compound; case; method; remark; E(TS) w.r.t. isolated passivated site (q = 0) + gas-phase H2O [eV]
dangling bond of O3≡Si• type near the Si(001)/SiO2 interface; 3.1 Å into the amorphous SiO2 from interface 1, total charge 0, reaction: Si-Cl + H2O → Si-OH + HCl; HSE06; "one path at one site in one model; the top is that of the reactants' approach, before the bond breaks; not checked against measurements"; 0.74